Calculated properties

With DFT (r2SCAN), we obtain for an isolated Ga solute atom in Zr3RuO (Cmcm) (remark: it replaces Ru; with a chemical potential of -1.31 eV for the replaced atom) a heat of solution from its element of -1.22 eV.
Calculations on the (10-11) surface of Ta7Fe6 (R-3m) (ending in Ta over 2 Fe) with DFT (r2SCAN) yield a work function of 4.1 eV.
With DFT (r2SCAN), we obtain for the (11-20) surface of 4H-SiC (P63mc) (ending in SiC over SiC) a filled surface states above valence top of 0.36 eV, an empty surface states below conduction bottom of 0.98 eV and a tensile surface stress averaged over directions of -1.3 N/m.
With DFT (r2SCAN), we obtain for the (111) face of L21 Co2MnAl (terminated by a half-occupied layer of Mn over Co) a work function of 4.1 eV.
Calculations on the (210) surface of cubic SrMoO3 (Pm-3m) (ending in SrO over MoO2 and, on the other side, ending in MoO2 over SrO) with DFT (r2SCAN) yield a mean surface energy of 1.55 J/m² and a mean tensile surface stress averaged over directions of 0.6 N/m.
With r²SCAN with HSE06 band edges, we obtain for a Nb_Ti center in ordered BaHf0.5Ti0.5O3 (P4mm) (remark: further charges may be stable) a unpaired electrons (charge +1) of 0.00 and a unpaired electrons (charge 0) of 1.
With DFT (r2SCAN), we obtain for the (001) surface of Sr8PtSi2O14 (C2) (ending in SrO over O, from the bulk band edges) an ionization potential of 3.6 eV.
Calculations on the (100) face of BaSnS2 (P21/c) (terminated by S over Sn and S) with r²SCAN+rVV10 yield an outer atoms move out from slab middle (S) of -0.05 Å.